Simulation summary

| formula | symmetry | system | theory | remark | total magnetic moment per cell [μB] | maximum atom-resolved spin moment [μB] |
|---|---|---|---|---|---|---|
| GeSi$_3$ | R3m, rhombohedral | neutral silicon monovacancy (V$_\text{Si}$) (next to 4 Si), 28-atom host supercell | PBEsol | doubtful | 0.220 | 0.036 |
| Sn$_3$Ge$_2$SiN$_8$ | Pm, monoclinic | bismuth at the tin position (Bi$_\text{Sn}$) (site 3 of 3), 1 of 9 replaced | r2SCAN | - | 1 | 0.244 |
| Y$_2$ScInN$_4$ | I4/mmm, tetragonal | neutral indium monovacancy (V$_\text{In}$), 32-atom host supercell | PBE | doubtful: the moment doesn't fit the electron count, so bands are partly filled on this k-mesh | 0.864 | 0.152 |
| GaBP$_2$ | R3m, rhombohedral | neutral gallium monovacancy (V$_\text{Ga}$), 28-atom host supercell | r2SCAN | doubtful: the moment doesn't fit the electron count, so bands are partly filled on this k-mesh | 0.786 | 0.078 |